With r2SCAN+SOC, we obtain for positive charge carriers (holes) in tetragonal Ru<sub>2</sub>Si<sub>3</sub> (P-4c2, #116) (remark: The undoped crystal's own electrons and holes change the coefficient by 10 μV/K or more up to 10¹⁸ per cm³ at 600 K and up to 10¹⁹ at 900 K, and the second set's often at heavier doping and lower temperature too. Those values hang on the gap, and on giving electrons and holes the same relaxation time. HSE06 gives these bands a gap of 0.87 eV) a maximum S²σ/τ at room temperature for abs(S) ≥ 100 μV/K of 3.3 ×10¹⁰ W/(m K² s) and a maximum S²σ/τ at 600 K for abs(S) ≥ 100 μV/K of 16 ×10¹⁰ W/(m K² s).